First-principles data

1. vacancy-compensated In-doped Pca2₁ ZrO2, In on 6.25% of cation sites and vacancies on 1.56% of O sites, (111) film, equibiaxial strain -2%, one SQS realization, cell contents Zr30In2O63: r2SCAN+rVV10 mean Born dynamical charge of In 3.66 e, mean Born dynamical charge of Zr 5.34 e, mean Born dynamical charge of O -2.66 e
2. In,Ta-codoped polar orthorhombic HfO2 (Pca2₁) with 12.5% In and 12.5% Ta on the cation sites, stress-free, Hf24In4Ta4O64 SQS supercell, one configuration: r2SCAN+rVV10 mean Born dynamical charge of In 3.66 e, mean Born dynamical charge of Hf 5.23 e, mean Born dynamical charge of Ta 6.20 e, mean Born dynamical charge of O -2.58 e
3. tetragonal (P42/nmc) ZrO2 co-doped with 6.25 at.% In and 6.25 at.% Nb (cation basis), stress-free, Zr28In2Nb2O64 SQS supercell, one configuration: r2SCAN+rVV10 mean Born dynamical charge of In 3.67 e, mean Born dynamical charge of Zr 5.45 e, mean Born dynamical charge of Nb 6.21 e, mean Born dynamical charge of O -2.69 e
4. P21/c monoclinic phase of Hf0.5Zr0.5O2 with In dopants on 12.5% of cation sites and Nb co-dopants on 12.5%, stress-free, Hf12Zr12In4Nb4O64 SQS supercell, one configuration: r2SCAN+rVV10 mean Born dynamical charge of In 3.65 e, mean Born dynamical charge of Hf 5.24 e, mean Born dynamical charge of Zr 5.30 e, mean Born dynamical charge of Nb 6.21 e, mean Born dynamical charge of O -2.59 e
5. In,Ta-codoped polar orthorhombic Hf0.5Zr0.5O2 (Pca2₁) with 6.25% In and 6.25% Ta on the cation sites, stress-free, Hf14Zr14In2Ta2O64 SQS supercell, one configuration: r2SCAN+rVV10 mean Born dynamical charge of In 3.68 e, mean Born dynamical charge of Hf 5.25 e, mean Born dynamical charge of Zr 5.34 e, mean Born dynamical charge of Ta 6.23 e, mean Born dynamical charge of O -2.63 e
6. P21/c monoclinic phase of HfO2 with In dopants on 12.5% of cation sites and Nb co-dopants on 12.5%, stress-free, Hf24In4Nb4O64 SQS supercell, one configuration: r2SCAN+rVV10 mean Born dynamical charge of In 3.63 e, mean Born dynamical charge of Hf 5.20 e, mean Born dynamical charge of Nb 6.16 e, mean Born dynamical charge of O -2.56 e
7. In,Ta-codoped polar orthorhombic ZrO2 (Pca2₁) with 6.25% In and 6.25% Ta on the cation sites, stress-free, Zr28In2Ta2O64 SQS supercell, one configuration: r2SCAN+rVV10 mean Born dynamical charge of In 3.70 e, mean Born dynamical charge of Zr 5.38 e, mean Born dynamical charge of Ta 6.28 e, mean Born dynamical charge of O -2.66 e